First-principles data

| compound | space group | system | functional | remark | result |
|---|---|---|---|---|---|
| LuNiSn4 | Cmmm, No. 65 | relaxed using the r2SCAN functional, a the shortest axis and b the longest | r2SCAN meta-GGA | - | specific Sharvin conductance, (111) plane 0.440 ×10¹⁵ S/m² |
| amorphous multicomponent oxide with In, Ga and Zn cations in a mole ratio of 1:1:2 | - | O atom (bonded to 2 Ga and 1 Zn at 1.85 to 1.90 Å), pristine structure from quench run 1 | r2SCAN meta-GGA | such values missed their lab check; a learned potential made the glass | ¹⁷O quadrupole coupling constant (C_Q) 5.16 MHz; quadrupole asymmetry parameter η 0.22 |
| gaseous HfF(NMe2)3⁻ | - | doublet, anion of: tris(dimethylamido)fluorohafnium | ωB97X-D3(BJ) | the ion is at best metastable | vibrational zero-point energy 6.676 eV |
| the sublimation 1/2 Ga2(OtBu)2(Me)2Cl2(s) → GaC5ClH12O(g) | - | molecular crystal, space group P21/c, 2 formula units per primitive cell | rev-vdW-DF2 | this method missed its lab check on differences between like compounds; this functional's sublimation energies depend on the pseudopotentials | sublimation energy excluding zero-point and thermal contributions 151.1 kJ mol⁻¹; estimated sublimation enthalpy ΔH_sub at 298 K (static ΔE_sub − 2RT) 146.1 kJ mol⁻¹ |
| In-Zn-O in the amorphous phase (In:Zn at. ratio 5:1) | - | In atom (neighbours O at 2.09, 2.10, 2.20 and 2.25 Å; nearest metal In at 3.17 Å; 2.09 Å from the defect) with the most spin in its sphere at an O vacancy (charge +1; the missing O was bonded to 3 In; nearest metals In at 2.1 Å, In at 2.5 Å, In at 2.6 Å, In at 3.1 Å and In at 3.3 Å) | HSE06 on r2SCAN geometries | not checked against measurements; a learned potential made the glass; it may ionize in a larger cell; this method's Ga and In couplings were 30 to 70% too small in two measured radicals; the isotropic part lacks core polarization; this form is never the stable one in HSE06 | a_iso(¹¹⁵In) 3795 MHz; ¹¹⁵In hyperfine interaction along the principal axis of weakest coupling 3732 MHz; middle eigenvalue of the In-115 hyperfine matrix (ordered by magnitude) 3742 MHz; ¹¹⁵In HFCC (largest-magnitude principal component) 3910 MHz |
| TaF5-adsorbed hydroxylated m-HfO2 (-111) surface, 2.3 bridging and 2.3 terminal OH groups/nm² | - | molecularly adsorbed at 0.76 per nm² | r2SCAN+rVV10 | partly dissociated, with a bond stretched by over 18%; distant slab atoms move, so it may depend on the cell's size; a bond of the surface opens | net charge of the adsorbed species by Bader partitioning -0.36 e; adsorbate-induced shift of the vacuum level 0.39 eV |
| initially bare NiAl(110), after adsorbing 1.1 O per nm² | - | removal of one surface atom as Ni(g), 0.92 nm² cell | RPBE//r2SCAN+rVV10 | not checked against measurements; an upper bound | E_rem, lowest value among the sites found, any ligands sourced from the surface 4.66 eV |
| gaseous CH3OO | - | name: methylperoxyl radical | binary-encounter-Bethe (BEB) theory on Hartree-Fock orbitals with an ωB97M-V threshold | not checked against measurements | total electron-impact ionization cross section at 12 eV 0.0473 Å²; total electron-impact ionization cross section at 15 eV 0.257 Å²; total electron-impact ionization cross section at 20 eV 1.05 Å²; total electron-impact ionization cross section at 30 eV 2.75 Å²; total electron-impact ionization cross section at 50 eV 4.54 Å²; total electron-impact ionization cross section at 70 eV 5.19 Å² |
| Zr(N(CH3)2) adsorbed on Si-terminated ZrSi2(021) (axes c < a < b) | - | - | r2SCAN+rVV10//rev-vdW-DF2 | the same calculation in rev-vdW-DF2 missed its lab check | formation energy relative to Zr(s), CH4(g), NH3(g) and H2(g) 0.05 eV |
| clean Si(001)-2×1 | - | reaction AsH3(g) → AsH2* + H* (dissociative adsorption) at neighbouring atoms of two dimers in one row (bare Ge and bare Ge), 2.36 nm² cell | RPBE//r2SCAN+rVV10 | not checked against measurements | energy of adsorption before reaction, with negative values for bound states -0.28 eV |
| (Be + Ta)-doped rutile TiO2 (16-f.u. cell, Ti sites substituted with 1 Be and 2 Ta) | - | space group Cm, lowest-energy configuration sampled, fully relaxed at zero pressure, a ≤ b in the parent rutile frame | DFT (PBEsol) | not checked against measurements; the rutile cell is partly reconstructed; the rutile cell can't hold a distortion that may lower it; undoped rutile TiO2 comes out much too soft; includes local shifts around the defects | avg. Ti polar shift ∥ a 0.016 Å; average Ti polar off-centering along b 0.001 Å; average polar shift of Ti in the c direction 0.000 Å |
| Si(100)-2×1 surface saturated with H–Si–Si–NH2 dimers, all oriented the same way within a row | - | Mo atom (bonded to 2 O and 2 Cl, and to 2 N of the surface) of intact adsorbed MoO2Cl2, surface coverage 0.85 nm⁻² | PBEsol ΔSCF on r2SCAN+rVV10 geometries | its lab check passed, but had no case like this; its calibration, in a metal, may not carry over; at best metastable, as a reacted form is lower; less sure, as electrons probably drifted into a level that the hole pulls down; functionals disagree widely; less sure for a transition metal in a compound | Mo 3d5/2 binding energy (referenced to the vacuum level of the adsorbate-free surface, calibrated to one measured line) 235.05 eV |
| cleavage of fluorine from surface-bound SiF3N(CH3)2, with SiF2N(CH3)2 and F both staying adsorbed, on NbSi2(10-12) terminated by silicon | - | - | RPBE//rev-vdW-DF2 | the saddle has no imaginary mode on a rigid slab; the surface itself rearranges; DFT didn't follow the whole path; the reactant is unbound in this method, so this means little | transition-state energy relative to the adsorbed reactant 0.88 eV |
| the gas-phase dissociation iPrNH2⁺ → CH3CHNH2⁺ + CH3 | - | parent molecule: isopropylamine | ωB97M-V//ωB97X-D3(BJ) | not checked against measurements | dissociation energy (T = 0 K) 0.49 eV |
| 3C-SiC | - | point defect H_i, 3C polytype, charge 0, spin 1/2, about Cs symmetry, nucleus: H with 1 C at 1.08 Å and 1 Si at 1.66 Å, part of the defect, 1.66 Å from the atom with the most spin | HSE06 hybrid DFT | this charge is never the stable one; the cell is far too small for this state | ¹H Fermi contact coupling -5.53 MHz; axial component b of the ¹H hyperfine tensor (with A∥ = a + 2b) 4.23 MHz; spin-up minus spin-down electron count in the atom's Voronoi cell 0.017 electrons; PAW-sphere s spin population of the atom -0.001 electrons; p contribution to the site's PAW-sphere spin magnetisation 0.003 electrons |
| AlHCl_ad → AlCl_ad + H_ad on Al-terminated γ-TiAl (110) | - | - | harmonic transition-state theory on rev-vdW-DF2 | this method missed its lab check on barriers; no saddle was found on the path | log₁₀ of the forward rate constant k_f (s⁻¹) at 200 °C 13.0; log₁₀ of the forward rate constant k_f (s⁻¹) at 300 °C 13.1; log₁₀ of the forward rate constant k_f (s⁻¹) at 400 °C 13.1; log10 of the reverse rate constant in s⁻¹ at 300 °C, per site at unit coverages 8.3 |